Computed values

| Formula | Method | Remark | Result |
|---|---|---|---|
| MgBr2(0001)/AgCuS(001) interface | r2SCAN+rVV10 with HSE06 band edges | - | VBO (MgBr2 − AgCuS) -3.16 eV; CBO (MgBr2 − AgCuS) 1.17 eV |
| Pt2Ga3 on a ZnO(0001) substrate | r2SCAN with HSE06 band edges | this method failed its lab check | electron injection barrier 0.22 eV; hole injection barrier 2.28 eV |
| Pbam Y4C5(100) on Fm-3m AgCl(110) | r2SCAN+rVV10 with HSE06 band edges | this method failed a lab check: a barrier's change between two metals on one substrate | electron injection barrier 0.54 eV; hole injection barrier 1.82 eV |
| NiP on a GaAs(100) substrate | r2SCAN with HSE06 band edges | this method failed its lab check | electron injection barrier 0.74 eV; hole injection barrier 0.48 eV |
| RuB2 on a SiGe(110) substrate | r2SCAN | - | specific interfacial energy 1.03 J/m2 |
| Cu on an AlGaN2(0001) substrate | r2SCAN with HSE06 band edges | this method failed its lab check | electron injection barrier 1.26 eV; hole injection barrier 2.92 eV |
| Fm-3m Au(100) on I4/mmm Ba3In2O6(001) | r2SCAN+rVV10 with HSE06 band edges | this method failed a lab check: a barrier's change between two metals on one substrate | electron injection barrier 0.10 eV; hole injection barrier 2.01 eV |
| Cr3Si on a ZnO(10-10) substrate | r2SCAN with HSE06 band edges | this method failed its lab check | electron injection barrier -0.03 eV; hole injection barrier 2.53 eV |
| TiAl3(001)/Mg2V2O7(001) interface | r2SCAN+rVV10 | - | shortest distance across the interface 1.82 Å; interface dipole barrier -0.16 eV |
| MgAg(110)/ZnSe(110) interface | r2SCAN+rVV10 | - | shortest distance across the interface 2.55 Å; interface dipole barrier -0.39 eV |
| Cr on a Ge(100) substrate | r2SCAN with HSE06 band edges | - | electron injection barrier 0.70 eV; hole injection barrier -0.04 eV |
| Ir3Hf/amorphous HfO2 gate stack | r2SCAN with HSE06 band edges | a learned potential made the glass; doubtful | hole injection barrier 3.623 eV |
| I-42d ZnSnP2(110) on P31c Si3N4(10-10) | r2SCAN+rVV10 | - | interface separation energy 2.06 J/m2; shortest distance across the interface 1.68 Å; interface dipole barrier 0.87 eV |
| BiFeO3(11-20)/Cu3TaS4(110) interface | r2SCAN+rVV10 with HSE06 band edges | - | VBO (BiFeO3 − Cu3TaS4) -1.45 eV; CBO (BiFeO3 − Cu3TaS4) -0.92 eV |
| Ti in Au at 750 K | r2SCAN | - | grain boundary segregation free energy -0.222 eV; GB segregation energy at the energetically preferred site -0.165 eV; volume misfit of the solute atom -1.593 Å^3 |
| Fd-3m SrPd2(100) on P4/nmm SnO(001) | r2SCAN+rVV10 with HSE06 band edges | this method failed a lab check: a barrier's change between two metals on one substrate | electron injection barrier -0.27 eV; hole injection barrier 0.51 eV |